Simulation summary

Crystal	Space group	System	Theory	Remark	Result	experimental value
Ta4Au	Fmmm	-	EAM (force field)	doubtful: it relaxed to a cell whose proportions differ from the given one's by over 8%	V/N 18.2 A^3/atom	-
AlCo4Ti5	P4/mmm	-	DFT-r2SCAN	doubtful: it relaxed to a cell whose proportions differ from the given one's by over 8%	compression modulus 149 GPa	-
AuSr2N	R-3m	(11-20) surface plane, 3.8 Å thick layer	r2SCAN+SOC	doubtful: it includes the strain energy of another functional's geometry	surface energy per unit area 0.56 J/m²	-
AlZn3Ag3	P63/m	-	PET-OMat-S (machine-learned potential)	-	compression modulus 84 GPa	-
In4BiSb3O8	R-3m	-	DFT-HSE06	doubtful: it includes the strain energy of another functional's geometry	excess enthalpy over a mechanical mixture of R-3m InBiO2 and R-3m InSbO2 -2.854 meV per atom	-
Cs4H3Br	Pmmm	neutral cesium vacancy (site 1 of 3), relative to the pure elements, supercell of 32 atoms	DFT-PBEsol	-	formation energy 2.64 eV	-
Ca3Ba3As2P4	P-62m	-	PBEsol+D3(BJ)	-	calculated HOMO-LUMO gap 0.054 eV	-
Pd5Pt	C2/m	(100) surface plane, 9.0 Å thick layer	MACE-MPA-0 (machine-learned potential)	-	surface energy per unit area 1.42 J/m²	-
Pd5Ag3	Imm2	-	mBEEF	-	average DOS within approximately ±0.4 eV of the Fermi level 0.835 states/eV per atom	-
SnSi5C6	C222	B substituting for C (next to 4 Si), 1 in 12	DFT-HSE06	doubtful: it includes the strain energy of another functional's geometry	ΔE_sub 2.39 eV	-
CuCsS	Cmcm	(100) surface plane, 10.5 Å thick layer	DFT-r2SCAN	-	CBM depth below vacuum 0.78 eV	-
Mg2Si3O8	C2/m	(110) surface, 14.2 Å film	optB88-vdW	-	ionization potential (IP) 7.75 eV	-
NbTa5	R-3m	-	DFT-HSE06	-	average DOS within approximately ±0.4 eV of the Fermi level 0.797 states/eV per atom; Hill shear modulus 62.53 GPa; polycrystalline Young's modulus (Hill) 170.3 GPa; highest zone-center phonon frequency of the computed cell 300.9 cm^-1; alloy formation energy referenced to the Fd-3m phases of niobium and tantalum -20.78 meV per atom; Poisson's ratio (Hill) 0.362	-
AgYS2	-	(001)-oriented film, film thickness ~12 Å, plane indexed on the ordered lattice, Te replacing the outermost S atoms	DFT (LDA)	-	calculated bandgap 1.54 eV	-
La5Lu3Si8O28	P1	-	DFT-r2SCAN	-	V/N 13.0 A^3/atom	-
ZnLiCl3	-	neutral lithium vacancy in a sheet, simulation box of 40 atoms	HISS	doubtful	CBM depth below vacuum 8.50 eV	-
rhombohedral AlLaO3	-	molybdenum substituting for aluminum, on 1 of 8 sublattice sites	TM	-	calculated largest gap near EF 2.339 eV; calculated HOMO-LUMO gap 1.426 eV	undoped AlLaO3 (perovskite, R-3c): band gap 5.6 eV
Hg2ZnTe3	I-4m2	(100) surface, 11.2 Å film	DFT-HSE06	-	calculated bandgap 1.32 eV	-
Zn3HgCdTe5	R3m	(11-20) surface plane, 8.8 Å thick layer	HISS	-	CBM depth below vacuum 3.52 eV	-
MnNi2Ga3	P4/mmm	(101) surface, 10.5 Å film	DFT-r2SCAN	-	total magnetic moment per atom 0.56 μB/atom	-
Ga3Co4V	-	(100)-oriented film, parent-cubic {110} orientation, thickness of about 8 Å, with replacement of the outermost cobalt by ruthenium	DFT-PBEsol	-	E_vac − EF 4.83 eV	-
Sc4O	Pm-3m	W substituting for Sc (12-fold site), 1 in 32	r2SCAN+rVV10	-	ΔE_sub 0.17 eV	-
ZrMgN2	Pnma	(100) surface plane, 9.6 Å thick layer	r2SCAN+D3(BJ)-ATM	-	calculated bandgap 2.22 eV	-
AlFe3Y2	P63/mmc	(10-10) surface plane, 13.4 Å thick layer	vdW-DF2	-	average DOS within approximately ±0.2 eV of the Fermi level 1.125 states/eV per atom; spin polarisation in the vicinity of the Fermi level -32.13 %; largest atomic spin magnetic moment 2.078 μ_B	-
Ir3RuCa2Si4	P-4m2	nickel substituting for ruthenium, on 1 of 4 sublattice sites	PET-OMat-S (machine-learned potential)	-	ΔE_sub 0.20 eV	-
Ga4NP2As	Cm	(010) surface, 9.3 Å film	DFT-r2SCAN	-	surface energy per unit area 0.68 J/m²	-
SnAuScS2Se	Cmcm	-	HISS	-	calculated largest gap near EF 1.125 eV; calculated HOMO-LUMO gap 1.125 eV	-
Ba2SeH2	P-3m1	-	DFT-r2SCAN	-	cell parameter a 4.593 Å; unit-cell parameter c 7.518 Å	-
In2SiS2Se	P-1	sheet, 2 layers	rVV10	-	calculated smallest valence-to-conduction band gap at the same k-point 1.714 eV	-
pyrochlore Ir2Gd2O7	-	neutral interstitial oxygen, relative to the pure elements, supercell of 44 atoms	MACE-MPA-0 (machine-learned potential)	-	formation energy 1.57 eV	-
Bi2MgSr2	Cmc21	(100) surface plane, 4.9 Å thick layer	DFT-r2SCAN	-	ionization potential (IP) 3.88 eV	-
Co2Pt2NiRh2	Pm	-	DFT-PBEsol	-	crystal density 14.21 g cm⁻³; average distance from each atom to its closest neighbor 2.547 Å; cell parameter a 4.580 Å; unit cell dimension b 2.647 Å; unit-cell parameter c 14.97 Å; lattice parameter β (conventional cell) 95.87 °	-